Calculated properties

With HSE06, we obtain for TaCu (P2_1/m, no. 11) a bulk modulus of 171 GPa.